Calculations on a substitutional Ta impurity at the Si site (Ta_Si) in 4H-SiC (4H polytype, charge 0, spin 1/2, on the quasi-cubic site of Si, about C1 symmetry, nucleus: Ta with 5 C at 2.02 to 2.92 Å, part of the defect and with the most spin) with PBEsol on HSE06 geometries (remark: transition-metal guests' couplings missed their lab check; not fully relaxed; much of the isotropic part may be the PAW potential's error; the PAW potential made test molecules' isotropic parts too large; the orbital term is left out, and may be large; the isotropic part lacks core polarization) yield an isotropic hyperfine interaction parameter for tantalum-181 of -121 MHz. With rev-vdW-DF2, we obtain for an ordered monolayer of the alcohol C4H10O (R-OH → RO* + H*, R = butyl, H* on a surface anion) on bare rutile SnO2(110) (coverage 2.33 molecules nm⁻², 1 per surface cell) (remark: sensitive to the slab's thickness) a tail gauche bond count of 0 per cell, a mean count of surface attachment bonds of 1 per molecule and a d(O_mol–Sn_surf) of 2.04 Å. With ωB97M-V/SMD//B3LYP-D4, we obtain for the second transition state in the aqueous cleavage of the Si-O bond of Si-OH at a corner of the cube Si8O12, whose other corners bear H (a cluster model of SiO2) by HF (3 further explicit waters, etchant at 1 mol/L, associative path; at this point: 2 H transfers) a Wiberg bond index of the Si–O bond to the leaving group of 0.71, an intrinsic atomic orbital (IAO) charge on the Si center of 1.91 e and an IAO charge on the leaving O of -0.87 e. Calculations on a Zn atom (bonded to 4 O at 1.89 to 2.06 Å) in amorphous In-Zn mixed oxide with a molar In-to-Zn ratio of 2:1 (defect-free, melt-quenched sample 4) with LAK on r2SCAN geometries (remark: such values missed their lab check; a learned potential made the glass) yield a ⁶⁷Zn NMR quadrupolar coupling parameter C_Q of 25.0 MHz. Calculations on a substitutional Si impurity at the Hf site (Si_Hf) in ferroelectric orthorhombic HfO2 (charge 0, C1 symmetry, atom: the defect's Si, with 6 O as neighbours) with PBEsol at r2SCAN's lattice yield an ωE (stiffest axis, all other atoms clamped, 96-site cell, 1 k-point) of 478 cm-1. Calculations on a substitutional Pt impurity at the Al site (Pt_Al) in w-AlN (charge +2, spin 1/2, about Cs symmetry, nucleus: Al with 4 N at 1.86 to 1.90 Å, 3.23 Å from the atom with the most spin, mean of 2 alike) with r2SCAN on HSE06 geometries (remark: the isotropic part lacks core polarization) yield a ²⁷Al isotropic hyperfine coupling constant of 4.00 MHz and a b(²⁷Al) = (A∥ − A_iso)/2 of 1.79 MHz. With TASK, we obtain for an In vacancy near the interface of Al2O3 on cation-terminated In0.5Ga0.5As(001) (3.3 Å into the In0.5Ga0.5As from interface 2, the lower cation-terminated (001) face of In0.5Ga0.5As against Al2O3, at a site bonded to 4 As) (remark: one site in one model; the defect moves or rebonds away from this site; not converged with the cell's size; the same calculation in HSE06 missed its lab check) a disproportionation energy U_eff for 2 D^q → D^(q+1) + D^(q−1), q = +2 of -1.50 eV. With r2SCAN+rVV10, we obtain for the short-circuited ZrN(111)/wz-Zn0.67Mg0.33O(0001)/ZrN(111) heterostructure with each electrode terminated by its N plane (thickness = 8 cation planes, lower-concentration cation in ordered zigzag chains, misfit strain applied to the rock-salt ZrN electrodes, abrupt interfaces and a single domain assumed) (remark: not checked against measurements; an electrode reconstructed) an εzz at the film center (relative to bulk at the same in-plane lattice) of -0.2 %. Calculations on a hydroxyl's O at interstitial H (charge +1) in amorphous Ga-Zn oxide (Ga:Zn = 1:5) with LAK ΔSCF on r2SCAN geometries (remark: a learned potential made the glass; without the cell's charged background, about 0.2 eV higher per unit of positive charge; some sites include a lasting rearrangement of the glass) yield a mean O 1s core-level binding-energy shift over 28 sites (relative to the O mean in the defect-free film) of 1.61 eV, an O 1s binding energy minus its mean over O atoms in the defect-free film, lowest of 28 sites of 0.62 eV, an O 1s binding energy minus its mean over O atoms in the defect-free film, highest of 28 sites of 2.40 eV, an O 1s XPS binding energy shift from the oxygen average of the defect-free film, mean of the 5 sites coordinated to 1 Ga and 2 Zn of 2.14 eV and an average O 1s binding energy shift of the 19 O atoms coordinated by 3 Zn, with respect to the O average in the defect-free film of 1.54 eV. Calculations on Co_Si at the Σ9 (221)[1-10] STGB in fluorite-type CoSi2 (solute coverage of 0.79 nm⁻²) with PBEsol + Landauer transport (remark: the same calculation in r2SCAN missed its lab check on pure metals' clean boundaries; a lower, rearranged form isn't counted; what a magnetic solute adds depends strongly on the functional; the functionals differ on the solute's moment; may not be converged; its magnetic state is unsure) yield an impurity-induced excess boundary resistance (resistance × area) of 0.9 fΩ m², a resistance–area product (RA) of 2.79 fΩ m², an electron reflection coefficient R (mean) of 69.6 % and an areal Landauer conductance of 0.2493 ×10¹⁵ S/m². Calculations on a primary N recoil in hexagonal GaN (P6_3mc) (wurtzite (B4), 4-fold coordinated by Ga, 192-atom box at 0 K, initial momentum tilted about 3° from [10-10] and 59° from the bond vector toward a neighbor, with the Ga atom 3.7 Å ahead lying 0.5 Å off the recoil axis, one simulation with 20.6 eV transferred to the struck atom) with r2SCAN molecular dynamics yield an excess potential energy over the defect-free crystal at t = 292.6 fs of 13.43 eV and an excess potential energy over the defect-free crystal at t = 439.21 fs of 12.48 eV. With GGA-PBEsol, we obtain for hexagonal HfOsP (P-62m) (remark: not checked against measurements; the lattice has imaginary phonons at 295 K in one or more functionals) a ρ₀λ product along a (constant mean free path approximation) of 32.5 ×10⁻¹⁶ Ω m², a c-axis ρ₀λ figure of merit in the constant-mean-free-path approximation of 7.49 ×10⁻¹⁶ Ω m² and a (ρ₀λ)_avg, average over transport directions, constant mean free path of 15.4 ×10⁻¹⁶ Ω m². Calculations on an extra Ga atom in amorphous SiOₓ with x = 1.75 (q = +3, average of the lowest-energy sites of the cells) with r²SCAN (remark: this method missed its lab check; the glass is a bond-switching model) yield a shortest interatomic distance from Ga of 2.45 Å. Calculations on InAlP2 (P-4m2) with Se on 6.25% of the P sites (1.4×10²¹ cm⁻³) (ordered alloy, periodic array of neutral dopants, at the undoped r2SCAN lattice, no spin-orbit coupling) with HSE06 on r2SCAN geometries (remark: not checked against measurements; the sampled k-points may miss some valleys) yield an EF relative to the CB edge (undoped host, equal number of excess electrons, jellium countercharge) of 0.437 eV. With r²SCAN, we obtain for Si3Ge (P-4m2) with a substitutional Bi concentration of 3.8×10²⁰/cm³ (3.12% of Ge lattice sites) (ordered alloy, periodic dopants in charge state q = 0, undoped lattice parameters from r2SCAN, w/o SOC) (remark: the same calculation in HSE06 missed its lab check; the sampled k-points may miss some valleys) a m*e,opt of 0.417 m₀ and a Drude plasma frequency of 1.12 eV. Calculations on the etch step *InF + HF(g) → *InF-F + H (on 1 As) (HF splitting its H-F bond; once the site has reacted with 1 HF) on pristine In0.5Ga0.5As(110) (cell area 1.46 nm²) with RPBE//r2SCAN+rVV10 (remark: not checked against measurements; other bonds change too; the alloy is an ordered stand-in; the product isn't quite the equation's) yield a reaction energy from separated reactants to product of -0.26 eV. With PBEsol on r2SCAN geometries, we obtain for dissolved La in NbN (P-6m2) (rich limits set by the pure elements or spontaneous vacancies, ignoring other compounds) (remark: the same calculation in r2SCAN missed its lab check) an activation energy for Nb-vacancy-mediated diffusion at equilibrium under Nb-rich conditions, referenced to the most stable site of 5.71 eV and a Q (V_Nb mechanism, equilibrium, N-rich, from the most stable site) of 3.05 eV. Calculations on an antiparallel bilayer of CdI2-type ZnBr2 on GaSe sliding from AbbA BaC to AbbA CbA stacking (atomic planes listed from the bottom, A/B/C for anions, layers strained to share one in-plane unit cell) with r2SCAN+rVV10 (remark: not checked against measurements; rough, as the fitted sliding curve is poor; the shear stress is rough) yield a peak interlayer shear stress (out of AbbA BaC stacking) of 238 MPa. Calculations on a rearranged form of hydroxylated tetragonal SrTiO3(001), SrO-ended, with OH that bridge two Sr and lattice OH, after replacing 5.0 OH per nm² by Cl (1.21 nm² cell) with r2SCAN+rVV10 (remark: a rebuilt layer, which a real surface needn't reach) yield a q_Ti from Bader analysis before modification, averaged over surface Ti that will bond to 1 added Cl of 2.33 e, a mean atoms-in-molecules (AIM) Bader charge after the modification for surface Ti having 1 added Cl in its coordination shell of 2.27 e, an average initial length of the Ti–O back bonds left unbroken by the modification, for surface Ti atoms that bond to 1 added Cl of 1.930 Å and an average length of the unbroken Ti–O back bonds after surface modification, for surface Ti atoms with 1 added Cl attached of 1.913 Å. With r2SCAN+rVV10//rev-vdW-DF2, we obtain for HCO adsorbed on the (0001) surface of Ru precovered with 1.9 chd per nm² (1.59 nm² cell, chd: 1,3-cyclohexadiene) (remark: the same calculation in rev-vdW-DF2 missed its lab check on clean surfaces; an adsorbed state may be short-lived; the clean surface's cell may differ in width) a change in adsorbate binding energy from the clean surface (positive = weakened, negative = strengthened) of 0.01 eV. With r²SCAN, we obtain for the As–C complex (As_C–C_i) in cubic C (Fd-3m) (charge -1, Cs symmetry, local vibrational mode: the 5th highest of 5 found about its light atoms, mostly of atoms other than the defect's C) (remark: the defect has a further local mode, which wasn't calculated) a fractional contribution to the mode's kinetic energy from one C neighbor 1.38 Å from the defect C (top contributor of 2 such neighbors) of 0.24, a squared amplitude of the mode's normalized mass-weighted eigenvector on one C atom 1.33 Å from the defect's C of 0.16, a fractional contribution to the mode kinetic energy from the lesser contributor of 2 carbon atoms 1.38 Å from the defect's carbon of 0.11, a fraction of the mode's kinetic energy on a nearby C atom (largest contribution among 3 such atoms) of 0.09, a fraction of the mode's kinetic energy on a nearby C atom (2nd largest contribution among 3 such atoms) of 0.06 and a fraction of the mode's kinetic energy localized on the defect's C atom of 0.03. With r2SCAN ΔSCF on r2SCAN+rVV10 geometries, we obtain for an O atom (in HO4Ru; bonded to Ru) of reacted RuO4 (turned into HO4Ru (with H from the slab, on Ge)) on Ge(100)-(2×1), with one OH and one H on each dimer, and every OH on the same side of the row (coverage 0.78 per nm²) (remark: not checked against measurements; other products may be lower) an O 1s BE shift, initial-state part (reference: O bonded to Ru in gas-phase RuO4) of -1.86 eV. With RPBE, we obtain for the Σ9 (221) symmetric tilt boundary about [1-10] in fcc Cu, with Sb on a Cu site (one Sb atom per 0.39 nm² of GB area, tension normal to the GB at 0 K, lateral lattice parameters fixed, 80-site bicrystal, minimum width 5.1 Å, GB spacing 12 Å) (remark: not checked against measurements) a relative change in ideal tensile strength, (σ_max − σ_max(clean GB))/σ_max(clean GB) of -14.8 %. Calculations on a freestanding [100]-oriented nanowire, 0.45 nm in diameter, of tetragonal Ta2Si (I4/mcm) (6-atom Ta4Si2 repeat unit) with RPBE on rescaled r2SCAN geometries (remark: this method missed its lab check on elements' work functions) yield a work function of 3.74 eV.